First-principles data

r2SCAN meta-GGA predicts that Mg3Pd12Ag [P4/mmm] has a mean ε2 over 800–2500 nm (interband only, no Drude term) of 37.
r²SCAN+rVV10 predicts that In₄Bi [C2/m, No. 12] has a density of states at the Fermi energy including spin-orbit interaction of 0.41 per eV per atom.
r2SCAN meta-GGA gives CrNi6Rh [P-6m2] an average QTAIM charge of Cr of 0.81 e, an average QTAIM charge of Ni of -0.09 e and an average QTAIM charge of Rh of -0.28 e.
r²SCAN + spin-orbit coupling predicts that C22H30CuN4O14S2 [P-1] has an orbital contribution to the Cu magnetic moment with spins oriented along [1 −0.16 0.28] of 0.021 μB and an orbital contribution to the Cu magnetic moment with spins oriented along [0.73 1 0.33] of 0.022 μB.
r2SCAN meta-GGA predicts that Y₃PS₂ [Immm, No. 71] has a stiffness coefficient c11 of 170 GPa, a stiffness coefficient c12 of 29.3 GPa, a stiffness coefficient c13 of 82.3 GPa, a stiffness coefficient c22 of 235 GPa, a stiffness coefficient c23 of 30.5 GPa and a stiffness coefficient c33 of 162 GPa.
r²SCAN+U shifted to the HSE06 gap gives KCrF₆ [R3̄, No. 148] a photon energy at which the direct absorption coefficient reaches 1 μm⁻¹ of 2.90 eV, a calculated absorption edge offset above Eg of 0.07 eV, a photon energy at which the direct absorption coefficient reaches 10 μm⁻¹ of 4.46 eV, an absorption coefficient at 589 nm from direct transitions of 0.00 per μm and an ideal solar cell efficiency for a 0.5 μm thick absorber with direct absorption only of 3.3 %.
r2SCAN meta-GGA predicts that Ho₃NiGe₂ [Pnma, No. 62] (remark: 4f levels left out) has a calculated electronic band gap of 0.00 eV.
r²SCAN+rVV10 shifted to the HSE06 gap gives LaAgTeS [R-3m] a refractive index n (λ → ∞) of 2.78, an electronic contribution to the dielectric constant of 7.72, a refractive index at a wavelength of 589 nm of 3.10, a double refraction at long wavelengths of 0.004, a refractive-index anisotropy at 589 nm of 0.008 and a photon energy at which the direct absorption coefficient reaches 1 μm⁻¹ of 2.62 eV.